First-principles data

bulk Ni (Fm-3m), etch reaction Ni(s) + Hhfac(g) → Ni(hfac)(g) + 0.5 H2(g) by RPBE//r2SCAN+rVV10 (remark: only r2SCAN+rVV10 has a lab check's verdict) → overall reaction energy per atom removed 1.93 eV
the reaction Ta(CH3)3Cl2* → Ta(CH3)3Cl* + Cl* on Al-terminated Al3Ta(110) precovered with 7.2 CH3 per nm², 1.4 nm² cell by harmonic transition-state theory on r2SCAN+rVV10//rev-vdW-DF2 (remark: the same calculation in rev-vdW-DF2 missed its lab check on clean surfaces' barriers; the layer has a lower arrangement that the search missed; only an estimate, as no saddle converged; may be too fast, as any rise to the separated fragments isn't counted) → log10 of the forward rate constant in s⁻¹ (200 °C) -4.6, log10 of the forward rate constant in s⁻¹ (300 °C) -1.7, log10 of the forward rate constant in s⁻¹ (400 °C) 0.3, log10 of the reaction probability per collision from the gas (300 °C, if the layer doesn't block it) -15.4
wurtzite Al$_{0.75}$Sc$_{0.25}$N co-doped with Ca on 2.08% of cation sites and O on 2.08% of anion sites, stress-free, one quasi-random Al35Sc12CaN47O cell, uniform polarization reversal through the layered hexagonal structure by r2SCAN+rVV10 → mean travel of the anions relative to the cations 1.096 Å, effective charge of an anion over its travel -2.97 e
Cu(111) with 9.1 nm⁻² of Cl added to the clean surface, one impact of a neutral 25 eV Ar atom, incident along the normal, aimed at a point 0.1 Å from the highest Cu atom, on a line that passes 1.83 Å from Cl 1.6 Å above the top and 1.97 Å from Cl 1.6 Å above the top, slab at 0 K, depths below the host's highest atom, negative above it by r2SCAN molecular dynamics (remark: one trajectory, not a mean) → gain in potential energy (at 81.1 fs) 7.35 eV, gain in potential energy (at 114.7 fs) 10.48 eV, gain in potential energy (at 145.1 fs) 13.06 eV, gain in potential energy (at 176.4 fs) 13.47 eV, gain in potential energy (at 207.6 fs) 7.02 eV, gain in potential energy (at 247.8 fs) 8.15 eV